{"compound": "Cl-terminated Si0.5Ge0.5(100)-(2×1) with one Cl per dimer atom", "system": "etch step (*Ge)(*Si)GeCl2 + HCl(g) → (*Si)GeCl3 + *GeH (HCl breaking the Ge-Ge back bond; once the site has reacted with 1 Cl2), at the Ge that starts bonded to Cl at 2.18, Cl at 2.27, Si at 2.44 and Ge at 2.52 Å, whose 2.52 Å bond breaks, 1.22 nm² cell", "method": "RPBE//r2SCAN+rVV10", "remark": "not checked against measurements; includes the strain of a crowded layer; one random arrangement of the alloy", "pre-reaction adsorption energy (negative = favorable) [eV]": 0.07, "energy of the product state with respect to the non-interacting reactants [eV]": 0.50}
{"compound": "clean (0001) facet of α-Al2O3", "system": "etch step *AlCl + HCl(g) → *AlCl-Cl + H (on 1 O) (HCl splitting its H-Cl bond; once the site has reacted with 1 HCl), cell area 1.37 nm²", "method": "rev-vdW-DF2//r2SCAN+rVV10", "remark": "not checked against measurements", "pre-reaction adsorption energy, negative for a bound state [eV]": -0.83, "reaction energy ΔEr from the isolated reactants to the product [eV]": -0.26}
{"compound": "TiN(111), with a full layer of O in the places of the next N, and H on one O in three", "system": "reaction O-H* + SiMe3(NMe2) → O-SiMe3* + HNMe2 (first ligand exchange), 0.93 nm² cell", "method": "r2SCAN+rVV10", "remark": "not checked against measurements", "adsorption energy prior to reaction, negative for binding [eV]": -1.21, "reaction energy with both reactants and products at infinite separation [eV]": -0.77, "reaction energy ΔE, separated reactants → separated products, at the most favorable site found [eV]": -0.92, "pre-desorption reaction energy, from separated reactants to adsorbed products [eV]": -1.32, "energy needed to release the adsorbed product into the gas phase [eV]": 0.55}
{"compound": "Si(111) with one H bonded to every outermost Si atom", "system": "etch step (*Si)SiH2Cl + H(g) → *Si• + SiH3Cl(g) (H• breaking the last Si-Si back bond), cell area 1.15 nm²", "method": "HSE06-D3(BJ)//r2SCAN+rVV10 with a CCSD(T) cluster correction", "remark": "not checked against measurements", "pre-reaction adsorption energy, negative for a bound state [eV]": 0.00, "energy of the separated products relative to the separated reactants [eV]": -0.88, "energy of the adsorbed product state with respect to the separated reactants [eV]": -1.18, "energy of the desorbed gaseous product relative to its adsorbed state [eV]": 0.31}
{"compound": "(0001) surface of β-Si3N4 terminated by OH (6.0 nm⁻²) and NH (6.0 nm⁻²)", "system": "etch step (*N)2SiF2 + H2O(g) → (*N)SiF2(OH) + *NH (H2O breaking the Si-N back bond; once the site has reacted with 1 HF; the site also has a dative bond to *NH2), in-plane cell area of 1.50 nm²", "method": "RPBE//r2SCAN+rVV10", "remark": "not checked against measurements; the surface is metastable, as it has a lower form", "pre-reaction adsorption energy (negative = favorable) [eV]": -0.44, "energy of the product state with respect to the non-interacting reactants [eV]": 0.77}
{"compound": "hydroxylated monoclinic HfO2(001), with 7.6 bridging OH per nm²", "system": "reaction O-H* + Si2Cl6 → O-Si(SiCl3)Cl2* + HCl (first ligand exchange; SiCl3 = trichlorosilyl), 1.06 nm² cell", "method": "HSE06-D3(BJ)//r2SCAN+rVV10", "remark": "not checked against measurements", "adsorption energy prior to reaction, negative for binding [eV]": -2.46, "reaction energy ΔE, separated reactants → separated products, at the most favorable site found [eV]": -2.17}
{"compound": "hydrogen-terminated germanium (111) with one Ge-H bond per top-layer atom", "system": "etch step (*Ge)SiI3 + I2(g) → *GeI + SiI4(g) (I2 breaking the last Si-Ge back bond), in-plane cell area of 1.25 nm²", "method": "RPBE//r2SCAN+rVV10", "remark": "not checked against measurements", "pre-reaction adsorption energy (negative = favorable) [eV]": 0.15, "E_rxn (non-interacting products minus non-interacting reactants) [eV]": -1.69, "energy change on forming the adsorbed products from the separated reactants [eV]": -1.45, "energy required to desorb the volatile reaction product [eV]": -0.24}
{"compound": "a-InGaZnO4 with 6.9 OH/nm²", "system": "reaction O-InCl2* + H2O → O-InCl(OH)* + HCl (co-reactant's ligand exchange; following O-H* + InCl3 → O-InCl2* + HCl; the grafted In is bonded to three O of the surface), surface supercell of 1.16 nm²", "method": "rev-vdW-DF2//r2SCAN+rVV10", "remark": "not checked against measurements; one patch of a glass that a learned potential made", "adsorption energy prior to reaction, negative for binding [eV]": -0.97, "reaction energy with both reactants and products at infinite separation [eV]": 0.51}
{"compound": "bare Si0.25Ge0.75(001)-2×1 surface, epitaxially strained to silicon (−3.0%)", "system": "reaction GeH4(g) → GeH3* + H* (dissociative adsorption) at the two atoms of one dimer (bare Si and bare Si), surface supercell of 2.36 nm²", "method": "rev-vdW-DF2//r2SCAN+rVV10", "remark": "not checked against measurements; one random arrangement of the alloy", "adsorption energy prior to reaction, negative for binding [eV]": -0.33, "reaction energy at the most stable site found, from separated reactants to product [eV]": -2.02}
{"compound": "a-SiO2 (4.1 OH/nm²)", "system": "etch step (*O)3SiF + HCOOH(g) → (*O)2SiF(OCHO) + *OH (HCOOH breaking the Si-O back bond), central Si with r(Si–F) = 1.59 Å and r(Si–O) = 1.60, 1.61, 1.63 Å before reaction, scissile bond 1.63 Å, A_cell = 1.45 nm²", "method": "HSE06-D3(BJ)//r2SCAN+rVV10 with a ωB97M-V cluster correction", "remark": "not checked against measurements; one patch of a glass that a learned potential made; one site of one small amorphous model; the reference surface relaxed to a lower form; the surface is metastable, as it has a lower form", "pre-reaction adsorption energy (negative = favorable) [eV]": -0.80, "energy of the product state with respect to the non-interacting reactants [eV]": -0.86}
{"compound": "amorphous AlF3", "system": "ligand transfer F* + SiHCl(CH3)2 → Cl* + SiHF(CH3)2, which hands Cl to a top Al atom (originally bonded to 5 F), cell area 1.39 nm²", "method": "rev-vdW-DF2//r2SCAN+rVV10", "remark": "not checked against measurements; one site of one small amorphous model", "pre-reaction adsorption energy, negative for a bound state [eV]": -1.01, "energy of the separated products relative to the separated reactants [eV]": -0.04, "energy of the adsorbed product state with respect to the separated reactants [eV]": -0.41, "energy of the desorbed gaseous product relative to its adsorbed state [eV]": 0.37}
{"compound": "bare Mo(110) surface", "system": "etch step HCl(g) → Cl (on 3 Mo) + H (on 3 Mo) (HCl breaking its H-Cl bond), cell area 1.12 nm²", "method": "RPBE//r2SCAN+rVV10", "remark": "not checked against measurements", "pre-reaction adsorption energy, negative for a bound state [eV]": 0.06, "reaction energy ΔEr from the isolated reactants to the product [eV]": -1.75}
{"compound": "monolayer MoS2, with one top S in 16 missing", "system": "etch step HCl(g) → Cl (on 1 Mo) + H (on 2 Mo) (HCl splitting its H-Cl bond, starting over Mo and S), cell area 1.40 nm²", "method": "RPBE//r2SCAN+rVV10", "remark": "not checked against measurements", "pre-reaction adsorption energy, negative for a bound state [eV]": 0.11, "reaction energy ΔEr from the isolated reactants to the product [eV]": 0.77}
{"compound": "4H-SiC(0001) that is otherwise covered with H", "system": "reaction H(g) + CH3* → CH4(g) (abstraction by a radical) at a surface Si atom, neighbouring Si capped by H, 0.98 nm² simulation cell", "method": "HSE06-D3(BJ)//r2SCAN+rVV10 with a CCSD(T) cluster correction", "remark": "not checked against measurements", "adsorption energy prior to reaction, negative for binding [eV]": -0.02, "reaction energy with both reactants and products at infinite separation [eV]": -0.72, "pre-desorption reaction energy, from separated reactants to adsorbed products [eV]": -0.84, "energy needed to release the adsorbed product into the gas phase [eV]": 0.12}
{"compound": "bare Ru(0001) surface", "system": "etch step HF(g) → F (on 3 Ru) + H (on 3 Ru) (HF breaking its H-F bond), cell area 1.01 nm²", "method": "rev-vdW-DF2//r2SCAN+rVV10", "remark": "not checked against measurements", "pre-reaction adsorption energy, negative for a bound state [eV]": -0.20, "reaction energy ΔEr from the isolated reactants to the product [eV]": -0.90}
{"compound": "clean (010) facet of α-MoO3", "system": "etch step ClF3(g) → ClF2 (on 1 O) + F (on 1 Mo) (ClF3 breaking its Cl-F bond), cell area 1.29 nm²", "method": "HSE06-D3(BJ)//r2SCAN+rVV10", "remark": "not checked against measurements; the slab may be too thin", "pre-reaction adsorption energy, negative for a bound state [eV]": -0.23, "reaction energy ΔEr from the isolated reactants to the product [eV]": 0.20}
{"compound": "fluorinated wurtzite ZnO (10-10) surface with an F coverage of 11.9 nm⁻²", "system": "ligand transfer F* + NbCl5 → Cl* + NbFCl4, which hands Cl to a top Zn atom (originally bonded to 4 F and 1 O), cell area 1.34 nm²", "method": "HSE06-D3(BJ)//r2SCAN+rVV10", "remark": "not checked against measurements; a ligand has nearly transferred in the adsorbed state; the surface is metastable, as it has a lower form", "pre-reaction adsorption energy, negative for a bound state [eV]": -1.67}
{"compound": "(OH + H)/GaN(10-10) (1 OH per top Ga site, 1 H per top N site)", "system": "etch step *Ga + *OH + HF(g) → *Ga-F + H2O(g) (HF turning OH into H2O), in-plane cell area of 0.99 nm²", "method": "rev-vdW-DF2//r2SCAN+rVV10", "remark": "not checked against measurements", "pre-reaction adsorption energy (negative = favorable) [eV]": -0.79, "E_rxn (non-interacting products minus non-interacting reactants) [eV]": -0.22, "reaction energy ΔE at the most favourable site found (isolated reactants to isolated products) [eV]": -0.22, "energy change on forming the adsorbed products from the separated reactants [eV]": -0.67, "energy required to desorb the volatile reaction product [eV]": 0.45}
{"compound": "bare Rh(111) surface", "system": "etch step NF3(g) → 2 F (each on 2 Rh) + F (on 3 Rh) + N (on 3 Rh) (NF3 breaking its N-F bond), cell area 0.99 nm²", "method": "rev-vdW-DF2//r2SCAN+rVV10", "remark": "not checked against measurements; its electronic state is in doubt; r2SCAN+rVV10's magnetism here may be an artefact", "pre-reaction adsorption energy, negative for a bound state [eV]": -0.41, "reaction energy ΔEr from the isolated reactants to the product [eV]": -6.12}
{"compound": "fluorinated bixbyite In2O3(111), with 3.4 F per nm²", "system": "ligand transfer F* + SOCl2 → Cl* + SOFCl, which hands Cl to a top In atom (originally bonded to 3 O and 3 F), 1.78 nm² cell", "method": "r2SCAN+rVV10", "remark": "not checked against measurements", "pre-reaction adsorption energy, negative for a bound state [eV]": -0.99, "energy of the adsorbed product state with respect to the separated reactants [eV]": 0.21, "reaction energy with the surface in its lowest-energy configuration found, separated reactants to separated products [eV]": -0.44}
{"compound": "(111)-oriented CuO with a clean surface", "system": "ligand transfer O* + NbF5 → O-NbF4* + F*, which hands F to a top Cu atom (originally bonded to 3 O), cell area 1.39 nm²", "method": "rev-vdW-DF2//r2SCAN+rVV10", "remark": "not checked against measurements; its electronic state is in doubt; r2SCAN+rVV10 distorts this crystal's cell", "pre-reaction adsorption energy, negative for a bound state [eV]": -1.42, "reaction energy ΔEr from the isolated reactants to the product [eV]": -1.02}